- amorphous SiO2 with 4.1 OH per nm², N atom (in C11H24HfN3; bonded to H, 2 C and Hf; donating an H bond to O) of reacted HfCp(NMe2)3 (turned into C11H24HfN3 (with H from the slab, on O)), coverage 0.69 per nm²: r2SCAN ΔSCF on r2SCAN+rVV10 geometries (remark: not checked against measurements; one small patch, and a learned potential made the glass; the surface is metastable, as it has a lower form; other products may be lower) core-level N 1s binding-energy shift (relative to N bonded to 2 C and Hf in gaseous HfCp(NMe2)3, a mean over 3 such atoms) 2.17 eV, initial-state part of the N 1s shift (relative to N bonded to 2 C and Hf in gaseous HfCp(NMe2)3, a mean over 3 such atoms) 2.26 eV, final-state (screening) part of the N 1s shift (relative to N bonded to 2 C and Hf in gaseous HfCp(NMe2)3, a mean over 3 such atoms) -0.09 eV